DFT results

With r2SCAN, we obtain for Al1 N3 Ti4 (space group P63/mmc, #194) a phonon-limited resistivity at room temperature along the most conductive direction (r2SCAN) of 43.94 μΩ·cm, a r2SCAN electrical resistivity anisotropy ratio (max/min) of 1.05, a phonon-limited resistivity at 77 K from the Ziman formula (r2SCAN) of 2.60 μΩ·cm, a temperature coefficient of the phonon-limited resistivity at room temperature in r2SCAN of 0.464 % per K, a Drude relaxation time at room temperature (r2SCAN) of 39.3 fs and a ħω_p (r²SCAN) of 1.66 eV.
With r²SCAN+rVV10, we obtain for Sc4AsS3 (space group I4/mmm) a ρ of 3.99 g/cm3, an energy relative to competing phases of 9 meV atom⁻¹, an atomisation energy per atom of 5.67 eV/atom and a N(E_F) of 0.44 per eV per atom.
With r2SCAN, we obtain for Hf3 Mg1 N4 (space group Cmmm, #65) a calculated energy band gap of 0.00 eV.
Calculations on K1 O9 V4 (space group Pc, #7) with derived from the filling of voids (a learned potential's choice of filling) yield a Li insertion capacity of 68 mAh/g.
With HSE06 with spin-orbit coupling where it matters, over all directions, we obtain for Er2Ti2O7 (space group Fd-3m) (remark: without spin-orbit coupling) an effective mass of electrons of 1.12 mₑ.
With HSE06, we obtain for Na1 O2 Y1 (space group C2/c, #15) a calculated min. direct gap of 5.96 eV and a calculated band gap in the presence of spin-orbit coupling of 5.94 eV.
With r2SCAN, we obtain for wurtzite ZnTe a high-frequency dielectric constant ε_∞ (r2SCAN) of 7.67. As measured, ZnTe (zincblende, F-43m) has an electronic permittivity of 7.3.
Calculations on Al3 Ca2 Pd4 (space group Cmce, #64) with r2SCAN yield a V/N of 18.0 Å^3/atom.
Calculations on Ag8 F48 Os1 V7 (space group R-3, #148) with r2SCAN yield a ρ of 4.29 g/cm3, an energy relative to competing phases of 0 meV atom⁻¹ and an atomisation energy per atom of 4.13 eV/atom.
Calculations on the (001) surface of Nb15OsB16 (space group Cmm2) with r2SCAN yield a surface energy of 3.23 J m⁻².
Calculations on Ta4FeGa (space group P4/mcc) with r2SCAN yield a magnetic moment per atom of 0.00 Bohr magnetons per atom.
With r²SCAN+rVV10, we obtain for a neutral N vacancy defect in antiperovskite Ca3BiN (space group Pm-3m, #221) a M_tot(with vacancy) − M_tot(pristine) of 0.00 μB.
Calculations on Pd2 Y3 (10-10) (space group R-3, #148) with r²SCAN+rVV10 yield a surface energy of 1.26 J m⁻².
Calculations on B1 Co1 La1 (space group P4/nmm, #129) with r²SCAN+rVV10 yield a maximum magnetic moment on an individual atom of 0.08 μB, a magnetization of 0.09 T and a magnitude of the spin polarization at the Fermi level of 3 %.
With HSE06, we obtain for Ga2 O5 Pb1 (space group Cmcm, #63) a calculated min. direct gap of 2.59 eV, a calculated band gap in the presence of spin-orbit coupling of 2.36 eV, a ρ of 7.14 g/cm3 and an energy relative to competing phases of 86 meV atom⁻¹.
With r2SCAN, we obtain for C2 Cr1 Sc1 (10-12) (space group P63/mmc, #194) an E_vac − E_F of 3.58 eV.